First-principles data

With G0W0 from r²SCAN + r²SCAN relaxation energies, we obtain for Cr on Zr's site in ZrSiO4 (space group I41/amd) (remark: less sure for a partly filled d or f shell; the carriers may be the host's own; a charge may not be stable; the host's gap may be too narrow; a doubtful quasiparticle; not converged with the cell's size; not checked against measurements) a (2+/+) double donor level above the valence band of 0.63 eV.
Calculations on Mn on the Si site at the coincidence interface between tetragonal MoSi₂(110) and N-terminated TiN(111) (Si-site substitutional solute 0.9 Å off the interface plane, 1 solute per 0.71 nm², 4:9 surface-cell ratio, 0.1° in-plane rotation, TiN under 0.9% and 0.6% strain) with r2SCAN (remark: not checked against measurements; an idealized interface, with no sites tried inside the TiN; the solute relaxes over 1 Å off that site) yield a solute binding energy relative to a substitutional site in bulk MoSi₂, negative if bound of -0.95 eV.
With r²SCAN on HSE06 geometries, we obtain for Ca on Ga's site next to a vacancy of N in wurtzite GaN (space group P63mc) (charge +1, spin 1/2, about Cs symmetry, nucleus: Ga with 3 N at 1.88 to 1.89 Å, 3.61 Å from the atom with the most spin) a ⁶⁹Ga quadrupolar coupling constant CQ of 87.2 MHz and a Voronoi spin population of the atom of 0.119 electrons.
Calculations on the 108 O atoms in amorphous ternary oxide containing indium and gallium in a mole ratio of 1 to 5 (non-defective cell, melt-quench realization 3) with r²SCAN with semicore states (remark: such values missed their lab check; a learned potential made the glass) yield a mean absolute ¹⁷O quadrupolar coupling constant C_Q over all sites of 5.20 MHz, a site-averaged magnitude of the ¹⁷O NMR quadrupolar coupling C_Q (3 sites with 2 metal atoms in the first coordination shell) of 5.63 MHz, a site-averaged magnitude of the ¹⁷O NMR quadrupolar coupling C_Q (97 sites with 3 metal atoms in the first coordination shell) of 5.37 MHz and a site-averaged magnitude of the ¹⁷O NMR quadrupolar coupling C_Q (8 sites with 4 metal atoms in the first coordination shell) of 3.04 MHz.
With PBEsol, we obtain for PbTiO₃ (perovskite) (pseudomorphic (110) layer, equibiaxial strain +2%, crystal symmetry P1, pseudocubic axis convention a ≤ b) (remark: not checked against measurements) an a-axis lattice constant of 3.847 angstrom, a lattice parameter b of 4.145 angstrom, a unit-cell edge length c of 4.071 angstrom, a formula unit volume Vfu of 64.86 Å3, a mean angle subtended at a shared anion by adjacent octahedral cations of 164.5 degrees and a largest deviation of α, β or γ from 90° of 2.1 degrees.
Calculations on the La_Hf–Mg_Hf center in HfO₂ (hafnia) (space group Pca2₁, No. 29) (charge 0, spin 1/2, about C1 symmetry, nucleus: Hf with 7 O at 2.02 to 2.25 Å, 4.59 Å from the atom with the most spin) with HSE06 (remark: the electron may be partly the host's own; the isotropic part lacks core polarization) yield a ¹⁷⁷Hf isotropic hyperfine parameter a_iso of 4.73 MHz and a ¹⁷⁷Hf anisotropic hyperfine parameter b (A∥ = a + 2b) of 1.32 MHz.
Calculations on atomic Cl on the Si/Ti-terminated C54-TiSi2(131) surface (axis order a < b < c, 1.4 Cl·nm⁻², most stable site) with rev-vdW-DF2 yield a largest shift in a host atom's position of 0.17 angstrom and a host-lattice strain energy of 0.12 eV.
Calculations on the reaction HI* → H* + I* on Mo(110) precovered with 2.9 (CH3)3CN per nm² (1.75 nm² cell) with harmonic transition-state theory on rev-vdW-DF2 (remark: this method missed its lab check on clean surfaces' barriers; any barrier to entering the layer is left out; the saddle is mainly another motion than the bond's breaking) yield a log₁₀ of the reaction probability per gas-surface collision at 300 °C, without blocking by the layer of 0.0.